First-principles data

We ran r2SCAN+rVV10 on the ligand transfer F* + Si(CH3)3(NMe2) → NMe2* + SiF(CH3)3, which hands NMe2 to a top Al atom (originally bonded to 2 O and 2 F) on amorphous Al2O3 with 7.2 F per nm² (1.11 nm² cell) (remark: one patch of a glass that a learned potential made; the surface is metastable, as it has a lower form) and found that its transition-state Bader charge of the reacting Al atom is 2.59 e, its transition-state Bader charge of the reacting F atom is -0.91 e, its transition-state Bader charge of the reacting Si atom is 2.98 e and its transition-state Bader charge of the reacting N atom is -1.43 e.
When the etch step *NiBr + *Br → NiBr2(g) (the Ni is an adatom, and takes Br from the terrace) on NiAl(110) with a terrace Br coverage of 4.3 nm⁻² (simulation cell with a 0.92 nm² cross-section parallel to the surface) is calculated with r2SCAN+rVV10 (remark: a structure isn't fully relaxed), the transition-state Bader charge of the reacting Al atom is 1.79 e and the transition-state Bader charge of the reacting Br atom is -0.67 e.